{"compound": "bare (001) surface of monoclinic HfO₂", "system": "Cl atom (bonded to 2 Hf of the surface) of reacted TaCl5 (split into Cl4Ta (on Hf and O) and Cl (on Hf)), coverage 0.95 × 10¹⁴ cm⁻²", "method": "r2SCAN ΔSCF on r2SCAN+rVV10 geometries", "remark": "its lab check passed, but had no case like this; the surface is metastable, as it has a lower form; other products may be lower", "binding energy Eb of the chlorine 2p3/2 level with respect to the vacuum level of the surface without adsorbates (calibrated to one measured line) [eV]": 204.34}